With PET-MAD, we obtain for Mo3C2 (space group R-3c) (temperature: 1600) a maximum minus minimum axial CTE (300–1600 K, uMLIP MD) of 11.3 10⁻⁶/K.

Calculations on MgTa2N4 (space group Cmcm) (temperature: 1600) with PET-MAD yield a maximum minus minimum axial CTE (300–1600 K, uMLIP MD) of 3.7 10⁻⁶/K.